{"compound": "F6IrLi3", "space_group": "R3, no. 146", "method": "HSE06 hybrid DFT", "calculated band gap [eV]": 4.87}
{"compound": "Cs2PtF6 (caesium hexafluoroplatinate(IV))", "space_group": "Fm-3m, no. 225", "method": "PBE0", "calculated band gap [eV]": 5.93}
{"compound": "HgAl2Te4", "space_group": "I-4", "method": "HSE06+D3", "calculated band gap [eV]": 1.83}
{"compound": "BO3Tl", "space_group": "Cmcm, no. 63", "method": "HSE06 hybrid DFT", "calculated band gap [eV]": 2.13}
{"compound": "Lu2MgSe4", "space_group": "Fd-3m", "method": "HSE06 hybrid DFT", "calculated band gap [eV]": 2.27}
{"compound": "HfCl2F2", "space_group": "I4/mmm", "method": "HSE06 hybrid DFT", "calculated band gap [eV]": 4.68}
{"compound": "AlBrSe2Tl2", "space_group": "I-4m2, no. 119", "method": "HSE06 hybrid DFT", "calculated band gap [eV]": 1.79}
{"compound": "PrCo2Ge2", "space_group": "I4/mmm", "method": "r2SCAN meta-GGA", "remark": "4f levels left out", "calculated band gap [eV]": 0.00}
{"compound": "FeH7LaMg", "space_group": "R-3m, no. 166", "method": "HSE06 hybrid DFT", "calculated band gap [eV]": 2.70}
{"compound": "Cd2PdF6", "space_group": "Cmce", "method": "HSE06 hybrid DFT", "calculated band gap [eV]": 3.55}
{"compound": "AcN5Th3", "space_group": "P3m1, no. 156", "method": "HSE06 hybrid DFT", "calculated band gap [eV]": 1.28}
{"compound": "AlTaO4 (aluminum orthotantalate)", "space_group": "Cmmm, no. 65", "method": "HSE06 hybrid DFT", "calculated band gap [eV]": 3.49}